Calculated properties

When TmNiGa2 (Cmcm) is calculated with r²SCAN, the average Bader charge of Tm is 1.55 e, the average Bader charge of Ni is -0.86 e and the average Bader charge of Ga is -0.34 e. When LaY2Mg (P4/mmm) is calculated with r²SCAN, the average Bader charge of La is 0.04 e, the average Bader charge of Y is 0.53 e and the average Bader charge of Mg is -1.00 e. When Sn2MnBiTe5 (P21, monoclinic) is calculated with r2SCAN+rVV10, the average Bader charge of Bi is 0.73 e, the average Bader charge of Mn is 0.90 e, the average Bader charge of Sn is 0.68 e and the average Bader charge of Te is -0.60 e. When Sb6O13 (P21/m, monoclinic) is calculated with r²SCAN, the average Bader charge of Sb is 2.77 e and the average Bader charge of O is -1.28 e. When Mn21W2C6 (Fm-3m, cubic) is calculated with r²SCAN, the average Bader charge of W is 0.15 e, the average Bader charge of Mn is 0.41 e and the average Bader charge of C is -1.49 e. We ran r²SCAN on Zn6Mg2Ba (Immm, orthorhombic) and found that its average Bader charge of Ba is 1.26 e, its average Bader charge of Mg is 1.50 e and its average Bader charge of Zn is -0.71 e. We ran r²SCAN on AlZnAg2 (P2/m, monoclinic) and found that its average Bader charge of Ag is -0.42 e, its average Bader charge of Zn is 0.02 e and its average Bader charge of Al is 0.83 e. We ran r2SCAN+U+rVV10 on MnCdK2Br6 (P21/c, monoclinic) and found that its average Bader charge of K is 0.85 e, its average Bader charge of Cd is 1.10 e, its average Bader charge of Mn is 1.37 e and its average Bader charge of Br is -0.69 e.